Computed values

LiBa2CuP2(11-20) surface [P-6m2], 10.7 Å thick / GGA-PBEsol / ionization potential: 3.04 eV
ordered YP0.75Sb0.25 [Cmmm] / HSE06 hybrid DFT (remark: doubtful: it includes the strain energy of another functional's geometry) / formation energy from the elements: -1.69 eV atom⁻¹
MnGaGe [P4/nmm], Re atom occupying a Ge lattice site, 1 out of 8 / PBEsol+DMFT / largest paramagnetic-state d-shell local moment at long times: 2.759 Bohr magnetons / largest unscreened (instantaneous) d-shell local moment: 3.135 Bohr magnetons
BaBi3 [Pm-3m] / HSE06 hybrid DFT / computed band gap: 0.00 eV
K2SrSnCl6 [R3], neutral antisite Sr on the K sublattice (site 1 of 2), calculated in a cell of 30 atoms / DD-r2SCANH / computed electronic gap between occupied and empty levels: 3.599 eV / net μ_spin per cell: 1 Bohr magnetons / highest spin moment of any atom: 0.390 Bohr magnetons
Sr3FeN3 [P63/m], Y substituting for Sr, 1 in 12 / GGA-PBEsol / substitutional energy: -0.73 eV
InNiO3(001) surface [Pnma], 10.2 Å thick / HSE06 hybrid DFT / magnetic moment: 0.20 Bohr magnetons per atom
InSn3 [I4/mmm], (100) surface, 9.3 Å film / r2SCAN meta-GGA / mean density of states in a window of roughly ±0.2 eV centred on EF: 0.472 states/eV per atom
CdAl4P4Se [R3m], neutral P-on-Al antisite (site 1 of 4), 40-atom cell, from the pure elements / r2SCAN+D3(BJ)-ATM / E_form: 3.28 eV
Ti2CoCu [Fm-3m] / PET-OMat-S (machine-learned potential) / average volume per atom: 13.7 A^3/atom
MgV2O4 [R3m] / PBEsol+DMFT / largest paramagnetic-state d-shell local moment at long times: 1.933 Bohr magnetons / largest unscreened (instantaneous) d-shell local moment: 2.140 Bohr magnetons
BaInVF6 [P3m1] / r2SCAN meta-GGA / cell parameter a: 5.806 Å / lattice parameter c: 4.631 Å